First-principles data

alpha-Si3N4 in P31c, Ca on Si's site, on the 6c site with 4 N neighbours at a mean 1.74 Å by HSE (remark: this charge state isn't settled) => nearest-neighbor Ca-N distance (charge state 0) 2.30 Å, off-center distance of the Ca dopant, charge state 0 2.14 Å
Al7BN8 in Cm, Ca on B's site, an ordered alloy by DD-RSH-CAM => nearest-neighbor Ca-N distance (charge state +1) 2.21 Å, off-center distance of the Ca dopant, charge state +1 0.18 Å, nearest-neighbor Ca-N distance (charge state 0) 2.23 Å, off-center distance of the Ca dopant, charge state 0 0.15 Å, nearest-neighbor Ca-N distance (charge state -1) 2.24 Å, off-center distance of the Ca dopant, charge state -1 0.18 Å